Fr₂RbV₃F₁₂ (R3̄, rhombohedral)
functional: r2SCAN+U
m*_DOS (electrons): 24 m_e
effective density of states for electrons at T = 300 K: 3e+21 cm^-3
energy distance to the next-lowest conduction band with the same spin orientation: 0.00 eV
separation between the spin-up and spin-down conduction band minima: 1.23 eV
m*_DOS,h: 23 m_e
effective density of states in the valence band at 300 K: 2.8e+21 cm^-3